DFT results

Formula  Symmetry  Method  Result
orthorhombic TiFeGe2  Pbam  DFT (r2SCAN)  nearest neighbours (Fe–Ge) 2.37 Å; nearest neighbours (Ti–Ge) 2.62 Å
quadruple perovskite SmCu3Mn4O12  Im-3  r²SCAN+U  nearest neighbours (Mn–O) 1.93 Å; nearest neighbours (Cu–O) 1.95 Å; nearest neighbours (Sm–O) 2.54 Å